Computed values

| compound | space group | system | method | remark | result |
|---|---|---|---|---|---|
| gaseous SiH2(SiMe3) | - | name: dihydrido(trimethylsilyl)silicon | ωB97M-V without VV10//ωB97X-D3(BJ) | - | electric dipole moment 1.34 D |
| SiH3(NMe2) adsorbed on hydroxylated wurtzite ZnO(10-10), with 3.0 terminal OH, 3.0 bridging OH and 3.0 H2O per nm² | - | coverage 0.75 per nm², intact | r2SCAN+rVV10 | not checked against measurements; at best metastable, as a reacted form is lower in r2SCAN+rVV10 | adsorption energy (negative if bound) -0.59 eV |
| diamond cubic Si | Fd-3m | interstitial Ti, charge +2, spin 1, about C3v symmetry, nucleus: Si with 4 Si at 2.35 to 2.42 Å and 1 Ti at 2.81 Å, 2.81 Å from the atom with the most spin, mean of 3 alike | PBEsol on HSE06 geometries | the isotropic part lacks core polarization | Fermi-contact hyperfine coupling a for silicon-29 -1.86 MHz; ²⁹Si anisotropic hyperfine parameter b (with A∥ = a + 2b) -4.78 MHz |
| Hf0.5Zr0.5O2 in the polar orthorhombic Pca2_1 structure with Y replacing 3.12% and Gd replacing 3.12% of the cations, charge-balanced by vacancies on 1.56% of the O sites | - | stress-free, one quasi-random Hf15Zr15YGdO63 cell, single domain, axis 1 the long one and 3 along the polarization as counted from fluorite | LDA | not checked against measurements | C11 394 GPa; C22 386 GPa; C33 375 GPa; C23 132 GPa; C13 131 GPa; C12 164 GPa |